Calculated properties

r²SCAN run on bixbyite In₂O₃, N-on-O substitution adjacent to a W-on-In substitution, charge +2, C1 symmetry, local vibrational mode: the highest of 6, mainly a stretch of W-N (remark: its lab check passed, but had no case like this) finished: isotope shift of the harmonic wavenumber (¹⁵N in place of ¹⁴N at the defect's N) = -26.2 cm-1
PBEsol on r²SCAN geometries run on single Ag interstitial in borosilicate glass containing four B per 15 Si atoms, charge -1, Fermi level at mid-gap, mean over cells' lowest sites (remark: not checked against measurements; the glass is a bond-switching model) finished: solution energy (against bulk Ag) = 4.27 eV, solution energy (against a free Ag atom) = 1.18 eV
RPBE//r²SCAN+rVV10 run on C54-TiSi₂(001), restructured from the clean surface, after adsorbing 3.8 F per nm², removal of one surface atom as TiF(g), 1.57 nm² cell (remark: not checked against measurements; a rebuilt layer, which a real surface needn't reach; an upper bound) finished: removal energy (at the easiest site found, with any ligands taken from the surface) = 5.22 eV
DD-PBE0 on HSE06 geometries run on wurtzite ZnO, Ag-on-Zn substitution adjacent to a N-on-O substitution, charge -1, spin 1/2, about C3v symmetry, nucleus: Zn with 1 N at 1.92 Å and 3 O at 1.99 to 2.02 Å, 1.92 Å from the atom with the most spin, mean of 3 alike finished: quadrupole coupling eQVzz/h of ⁶⁷Zn = -19.5 MHz, net spin on the atom (in its Voronoi cell) = 0.011 electrons
PBE0-D3(BJ)/SMD//B3LYP-D4 run on O–O-preserving pathway for Hf–N cleavage by H₂O₂(aq) in a HfF₃-NH₂ cluster representing the oxidized surface of hafnium nitride, 3 further explicit waters, etchant at 1 mol/L, a path on which the metal first binds the new group (remark: this method missed its lab check; includes the metal's uptake of water; the metal may hold too few waters) finished: Gibbs energy of the product complex relative to the separated reactants (25 °C) = -151.1 kJ/mol
ωB97M-V/SMD//B3LYP-D4 run on Si(NH₂)₂(OH)-NHSiH₃ cluster model of silicon nitride at the fourth transition state of its aqueous Si-N bond cleavage by HF₂⁻, 4 further explicit waters, etchant at 1 mol/L, associative path; at this point: Si-N breaks finished: Si-N Wiberg bond order (bond to the leaving group) = 0.20, intrinsic atomic orbital charge on the central Si = 1.84 e, intrinsic atomic orbital charge on the leaving N = -0.99 e
transition-state theory on RPBE with r²SCAN+rVV10's prefactor run on a single Mg adatom at a close-packed step of Al(100) (remark: the same calculation in r2SCAN+rVV10 missed its lab check on barriers) finished: rate per path of hopping on the terrace (25 °C) = 1.8e+06 s⁻¹, rate per path of hopping on the terrace (100 °C) = 3.8e+07 s⁻¹, rate per path of hopping on the terrace (250 °C) = 1.3e+09 s⁻¹, rate per path of hopping on the terrace (400 °C) = 8.7e+09 s⁻¹
HSE06 on r²SCAN geometries run on a-InGaZnO (In:Ga:Zn = 2:3:1), O atom (bonded to 2 In and 1 Ga; 3.16 Å from the defect) at an O vacancy (charge 0; the missing O was bonded to 1 In, 2 Ga and 1 Zn; nearest metals In at 1.6 Å, Ga at 1.7 Å, Ga at 2.3 Å, Zn at 2.8 Å and Ga at 3.4 Å) (remark: such values missed their lab check; a learned potential made the glass) finished: quadrupole coupling C_Q of ¹⁷O = 4.94 MHz
RPBE on rescaled r²SCAN geometries run on Ir1 O2 [P4₂/mnm], P in an interstitial position, most stable site, P next to 3 O, host Ir displaced off the lattice sites, P taken from PH3 with release of H2 (remark: not checked against measurements) finished: solution energy (without zero-point energy) = 2.14 eV, solution energy (with zero-point energy from r2SCAN) = 2.03 eV
HSE06-D3(BJ)//r²SCAN+rVV10 run on clean Si(001)-2×1, strained by +3.0% in its plane, neutral Sb atom on Si's site, 2.51 nm² cell (remark: r2SCAN+rVV10 missed its lab check; a bare dimer is flat rather than buckled in some state; its electronic state is in doubt; on this stretched face a flat dimer may be lower; the reference has a trapped carrier, so it depends on that one's depth) finished: segregation energy from the ninth atomic layer to the second atomic layer (negative if favourable) = -0.41 eV, segregation energy from the ninth atomic layer to the third atomic layer (between the dimer rows) (negative if favourable) = -0.32 eV, segregation energy from the ninth atomic layer to the fourth atomic layer (between the dimer rows) (negative if favourable) = -0.28 eV, segregation energy from the ninth atomic layer to the fourth atomic layer (under a dimer row) (negative if favourable) = -0.23 eV, segregation energy from the ninth atomic layer to the sixth atomic layer (negative if favourable) = -0.14 eV
ωB97X-D3(BJ) run on the gas-phase silylation MoHCp(CO)3 + Si2H6 → Mo(SiH3)Cp(CO)3 + SiH4 finished: reaction entropy at 298 K and 1 bar = -27.4 J/(mol K), zero-point contribution to the reaction enthalpy = 3.5 kJ/mol
RPBE ΔSCF on r²SCAN+rVV10 geometries run on TiN(111), with a full layer of NH in the places of the next N, surface Ti atom (bonded to 3 N, and to 2 F of the adsorbate; 1.0 Å above the adsorbate-free surface's top heavy atom) beside reacted F2 (split into 2 × F (on Ti)), coverage 1.08 per nm² (remark: its lab check passed, but had no case like this; an idealized termination; its calibration, in a metal, may not carry over; other products may be lower) finished: core-level Ti 2p3/2 binding energy (from the Fermi level, calibrated to one measured line) = 456.12 eV
r²SCAN run on amorphous InGaZnO₄ generated with a cooling rate of 3 K/ps, In atom (with a share of the trapped electrons; neighbours O at 2.07, 2.12 and 2.13 Å; nearest metal In at 2.86 Å; 1.89 Å from the defect) at an O vacancy (charge 0; the missing O was bonded to 2 In and 2 Zn; nearest metals In at 1.9 Å, In at 1.9 Å, Zn at 2.2 Å, Zn at 2.3 Å and Ga at 3.4 Å) (remark: not checked against measurements; a learned potential made the glass; with the core hole its sign may differ) finished: initial-state In 1s binding-energy shift (relative to its element's mean in the defect-free film) = 0.50 eV, initial-state In 1s binding-energy shift (relative to the same atom without the defect) = 0.53 eV
r²SCAN+rVV10//rev-vdW-DF2 run on elementary step NiHCl* + * → NiCl* + H* on NiAl(100) with Al termination (remark: this method puts whole depositions too far uphill) finished: reaction energy (each species adsorbed separately) = 0.29 eV
optB86b-vdW on r²SCAN geometries run on Al1 Mo3 [Pm-3n], vacancy-mediated migration of vanadium, on Mo's site, paired with a vacancy of Mo (remark: not checked against measurements; an upper bound; activation energies built on it missed their lab check) finished: migration barrier (in all three dimensions) = 3.12 eV, top of the highest hop in which the guest moves (above the lowest guest-vacancy pair) = 2.94 eV
PW6B95-D3(BJ)//ωB97X-D3(BJ) run on intermediate of the gas-phase ligand exchange Ir(acac)(cod) + Al(CH3)2Cl → Ir(cod)Cl + Al(acac)(CH3)2, singlet, with both the old and the new bonds; acac: acetylacetonate, cod: 1,5-cyclooctadiene (remark: not checked against measurements) finished: enthalpy at 298 K relative to the separated reactants = -92.8 kJ/mol
rev-vdW-DF2 with HSE06 band edges run on ordered Ga₀.₅Al₀.₅Sb [P-4m2], W-on-Al substitution, an ordered alloy, with the pure elements as reservoirs (remark: not checked against measurements) finished: formation energy with Fermi level in mid gap = 4.10 eV, most stable charge with Fermi level in mid gap = 0.00 e
TASK run on interstitial hydrogen near the interfaces of a HfO₂/SiO₂ bilayer dielectric on Si(110), 0.1 Å into the Si from interface 1, the upper (110) face of Si against SiO2, bonded to 1 O at charge +1, bonded to 1 Si at charge -1 (remark: one site in one model; a metastable level in HSE06; its rebonding leaves an atom further out short of a bond; its depth differs with its charge; the same calculation in HSE06 missed its lab check) finished: transition level above valence band of Si (+1/0) = 0.76 eV
r²SCAN ΔSCF on r²SCAN+rVV10 geometries run on clean AlN(10-10) surface, C atom (in C12H10Co2O6; bonded to O and Co, and to N of the surface; one of 2 alike) of reacted dicobalt hexacarbonyl tert-butylacetylene (rearranged), coverage 0.59 per nm² (remark: not checked against measurements; other products may be lower) finished: initial-state part of the C 1s shift (relative to C bonded to O and Co in gaseous CCTBA, a mean over 6 such atoms) = 0.58 eV
rev-vdW-DF2 run on single Rh impurity on a subsurface Ni site 5.2 Å deep in ferromagnetic Ni(100) (remark: this method missed its lab check on pure metals) finished: substitution energy (Rh taken from solid Rh, Ni returned to ferromagnetic solid Ni) = 0.15 eV
HSE run on monoclinic HfO₂, La-on-Hf substitution adjacent to a Zr-on-Hf substitution, charge 0, spin 1/2, about C1 symmetry, nucleus: La with 7 O at 2.24 to 2.44 Å, part of the defect, 2.36 Å from the atom with the most spin (remark: the isotropic part lacks core polarization) finished: principal ¹³⁹La hyperfine value (smallest in size) = 87.7 MHz, principal ¹³⁹La hyperfine value (middle in size) = 88.4 MHz, principal ¹³⁹La hyperfine value (largest in size) = 210 MHz
RPBE run on Si dangling bond back-bonded to three O atoms near the SiO₂/Si(110) interface, 4.3 Å into the amorphous SiO2 from interface 2, total charge 0, reaction: Si• + H2O → Si-OH + H (remark: one path at one site in one model; an end point may not be fully relaxed; the path dips below its end; not checked against measurements) finished: reaction energy (final less initial state) = -0.24 eV
harmonic transition-state theory on rev-vdW-DF2 run on dissociation of adsorbed Ir(C₂H₄)₂(acac) into adsorbed Ir(C₂H₄)₂ and adsorbed acetylacetonate on the (100) surface of Ir, acac: acetylacetonate (remark: this method missed its lab check on barriers; it probably has a faster way to split; DFT didn't follow the whole path) finished: log10 of the forward rate constant in s⁻¹ (200 °C) = 10.8, log10 of the forward rate constant in s⁻¹ (300 °C) = 11.3, log10 of the forward rate constant in s⁻¹ (400 °C) = 11.6, log10 of the reaction probability per collision from the gas (300 °C) = 0.0
RPBE//r²SCAN+rVV10 run on otherwise H-covered 4H-SiC(0001) with bilayer steps, reaction SiF4(g) → SiF3* + F* (dissociative adsorption; SiF3 goes to the C atom and F to the Si atom) at an atom of a step's edge and the lower terrace's nearest (bare C and bare Si), 2.62 nm² cell (remark: not checked against measurements) finished: adsorption energy before reaction (negative if bound) = 0.13 eV, reaction energy (from the separated reactants to the product) = -2.19 eV